Calculated properties

At the r2SCAN+rVV10 level, orthorhombic La<sub>2</sub>ZrS<sub>5</sub> (Pnma, no. 62) shows a modulus of rigidity of 43 GPa and a Young's modulus E of 110 GPa. At the DFT-r2SCAN level, ThCr2Si2 (I4/mmm) shows a modulus of rigidity of 78 GPa and a Young's modulus E of 191 GPa. At the DFT-PBEsol level, hexagonal W<sub>2</sub>Co<sub>3</sub>Ge (P6<sub>3</sub>/mmc, no. 194) shows a modulus of rigidity of 151 GPa and a Young's modulus E of 388 GPa. According to DFT-r2SCAN, hexagonal Zr<sub>2</sub>CdO (P6<sub>3</sub>/mmc, no. 194) has a modulus of rigidity of 60 GPa and a Young's modulus E of 155 GPa. According to r2SCAN+U, trigonal Mn<sub>3</sub>Si<sub>2</sub>O(PO<sub>4</sub>)<sub>6</sub> (P-31c, no. 163) has a modulus of rigidity of 57 GPa and a Young's modulus E of 137 GPa. At the DFT-r2SCAN level, Cr4V16AsTe15 (Pm) shows a modulus of rigidity of 35 GPa and a Young's modulus E of 85 GPa. At the r2SCAN+D4 level, hexagonal Al<sub>2</sub>HfS<sub>4</sub> (P6<sub>3</sub>/mmc, no. 194) shows a modulus of rigidity of 22 GPa and a Young's modulus E of 56 GPa. According to DFT-r2SCAN, Ni21Cd5In9Sb7 (P-6) has a modulus of rigidity of 44 GPa and a Young's modulus E of 117 GPa. According to r2SCAN+rVV10, AgBeGaTe3 (Cm) has a modulus of rigidity of 23 GPa and a Young's modulus E of 60 GPa. According to DFT-r2SCAN, rhombohedral KZr<sub>4</sub>O<sub>2</sub>N<sub>3</sub> (R-3m, no. 166) has a modulus of rigidity of 102 GPa and a Young's modulus E of 257 GPa. According to DFT-r2SCAN, Nb (niobium metal) has a modulus of rigidity of 24 GPa and a Young's modulus E of 69 GPa. Experimentally, it has a shear modulus of 37.3 GPa (293 K) and a Young's modulus of 105 GPa (bcc). According to DFT-r2SCAN, tetragonal Mn<sub>9</sub>Al (P4/mmm, no. 123) has a modulus of rigidity of 51 GPa and a Young's modulus E of 127 GPa. At the r2SCAN+U level, 12R-Cs<sub>2</sub>NaCrF<sub>6</sub> shows a modulus of rigidity of 20 GPa and a Young's modulus E of 52 GPa. According to DFT-r2SCAN, trigonal Ba<sub>3</sub>MgSi<sub>2</sub>O<sub>8</sub> (P-3m1, no. 164) has a modulus of rigidity of 55 GPa and a Young's modulus E of 141 GPa. At the DFT-r2SCAN level, tetragonal CsBaCa<sub>2</sub>SiAs (P4/nmm, no. 129) shows a modulus of rigidity of 14 GPa and a Young's modulus E of 36 GPa. At the DFT-r2SCAN level, orthorhombic SrGa<sub>2</sub>Se<sub>4</sub> (strontium selenogallate) (Fddd, no. 70) shows a modulus of rigidity of 21 GPa and a Young's modulus E of 54 GPa. According to DFT-r2SCAN, Ti2TaC3 (Immm) has a modulus of rigidity of 219 GPa and a Young's modulus E of 524 GPa. At the r2SCAN+rVV10 level, rhombohedral CsNO<sub>3</sub> (cesium nitrate) (R3m, no. 160) shows a modulus of rigidity of 6 GPa and a Young's modulus E of 16 GPa. According to DFT-r2SCAN, monoclinic Na<sub>2</sub>BiSbSe<sub>4</sub> (P2/m, no. 10) has a modulus of rigidity of 24 GPa and a Young's modulus E of 60 GPa. At the r2SCAN+rVV10 level, orthorhombic Na<sub>2</sub>Ba<sub>9</sub>Sn<sub>3</sub>O<sub>4</sub> (Cmmm, no. 65) shows a modulus of rigidity of 24 GPa and a Young's modulus E of 60 GPa. At the DFT-r2SCAN level, orthorhombic Tc<sub>3</sub>C<sub>2</sub> (Cmcm, no. 63) shows a modulus of rigidity of 138 GPa and a Young's modulus E of 357 GPa. According to DFT-PBEsol, cubic AgAlCr<sub>4</sub>Te<sub>8</sub> (F-43m, no. 216) has a modulus of rigidity of 22 GPa and a Young's modulus E of 59 GPa. At the r2SCAN+rVV10 level, trigonal CaAl<sub>2</sub>C<sub>2</sub> (P-3m1, no. 164) shows a modulus of rigidity of 119 GPa and a Young's modulus E of 276 GPa. According to DFT-r2SCAN, orthorhombic ordered Hf<sub>0.5</sub>Ti<sub>0.5</sub>O<sub>2</sub> (Pca2<sub>1</sub>, no. 29) has a modulus of rigidity of 75 GPa and a Young's modulus E of 194 GPa.